Simulation summary

r2SCAN+rVV10 predicts that Bi1 Li1 Np1 S4 (Imma, orthorhombic) has an energy above the ground-state hull of 21 meV atom⁻¹, a cohesive energy of 4.33 eV atom⁻¹, a ρ of 5.39 g cm⁻³ and a ΔE$_f$ with SOC of -1.213 eV atom⁻¹.
r²SCAN gives Zr2Cu4GaAl (P-3m1) an unscreened Drude ħω_p of 3.73 eV, a minimum unscreened ħω_p over polarizations of 3.68 eV, an energy of the lowest-lying plasmon of 14.63 eV, a total solar absorptance of an opaque surface of 50 %, a daylight transmittance of a 10 nm film of 20 % and an energy width ΔE of the hyperbolic window of 0.00 eV.
HSE gives Cs$_2$NaCuF$_6$ (Fm$\bar{3}$m) a calculated direct gap E$_g$^dir of 4.12 eV.
r²SCAN predicts that PdCrS$_2$ (P6$_3$/mmc) has a modulus of rigidity (G) of 46.6 GPa, an elastic modulus of 119 GPa, a Poisson's ratio ν of 0.27, a ρ of 5.66 g cm⁻³, a bulk modulus B of 74.3 GPa and an A$_U$ of 2.4.